{"formula": "calcium pyrotantalate", "sg": "Cmc2₁", "case": "electrons in the conduction band", "xc": "r2SCAN + SOC", "Seebeck coefficient at 600 K (doping 1e+18 per cm³) [μV/K]": -567, "Seebeck coefficient at 600 K (doping 1e+19 per cm³) [μV/K]": -370, "Seebeck coefficient at 600 K (doping 1e+20 per cm³) [μV/K]": -179, "Seebeck coefficient at 600 K (doping 1e+21 per cm³) [μV/K]": -49}
{"formula": "potassium tetrafluoroaluminate", "sg": "P4/mmm", "case": "electrons in the conduction band", "xc": "HSE06 + SOC", "Seebeck coefficient at 600 K (doping 1e+18 per cm³) [μV/K]": -506, "Seebeck coefficient at 600 K (doping 1e+19 per cm³) [μV/K]": -310, "Seebeck coefficient at 600 K (doping 1e+20 per cm³) [μV/K]": -133}
{"formula": "PrBi₂O₄Br", "sg": "P4/mmm", "case": "valence-band holes", "xc": "HSE06 hybrid DFT", "Seebeck coefficient at 600 K (doping 1e+18 per cm³) [μV/K]": 669, "Seebeck coefficient at 600 K (doping 1e+19 per cm³) [μV/K]": 471, "Seebeck coefficient at 600 K (doping 1e+20 per cm³) [μV/K]": 278, "Seebeck coefficient at 600 K (doping 1e+21 per cm³) [μV/K]": 119}
{"formula": "SiAsS₃", "sg": "C2/m", "case": "electrons in the conduction band", "xc": "r2SCAN + SOC", "Seebeck coefficient at 600 K (doping 1e+18 per cm³) [μV/K]": -681, "Seebeck coefficient at 600 K (doping 1e+19 per cm³) [μV/K]": -483, "Seebeck coefficient at 600 K (doping 1e+20 per cm³) [μV/K]": -291, "Seebeck coefficient at 600 K (doping 1e+21 per cm³) [μV/K]": -130}
{"formula": "Tc2P3", "sg": "C2/m", "case": "holes", "xc": "HSE06 + SOC", "Seebeck coefficient at 600 K (doping 1e+18 per cm³) [μV/K]": 4, "Seebeck coefficient at 600 K (doping 1e+19 per cm³) [μV/K]": 4, "Seebeck coefficient at 600 K (doping 1e+20 per cm³) [μV/K]": 4, "Seebeck coefficient at 600 K (doping 1e+21 per cm³) [μV/K]": 4}
{"formula": "KCa₄(BO₃)₃", "sg": "Ama2", "case": "electrons in the conduction band", "xc": "HSE06 + SOC", "Seebeck coefficient at 600 K (doping 1e+18 per cm³) [μV/K]": -502, "Seebeck coefficient at 600 K (doping 1e+19 per cm³) [μV/K]": -306, "Seebeck coefficient at 600 K (doping 1e+20 per cm³) [μV/K]": -132}
{"formula": "BaZrTeO₆", "sg": "P3̄1c", "case": "electrons in the conduction band", "xc": "r2SCAN + SOC", "Seebeck coefficient at 600 K (doping 1e+18 per cm³) [μV/K]": -608, "Seebeck coefficient at 600 K (doping 1e+19 per cm³) [μV/K]": -411, "Seebeck coefficient at 600 K (doping 1e+20 per cm³) [μV/K]": -223, "Seebeck coefficient at 600 K (doping 1e+21 per cm³) [μV/K]": -67}
{"formula": "TmBi2O4Cl", "sg": "P4/mmm", "case": "electrons", "xc": "r2SCAN + SOC", "Seebeck coefficient at 600 K (doping 1e+18 per cm³) [μV/K]": -436, "Seebeck coefficient at 600 K (doping 1e+19 per cm³) [μV/K]": -244, "Seebeck coefficient at 600 K (doping 1e+20 per cm³) [μV/K]": -89}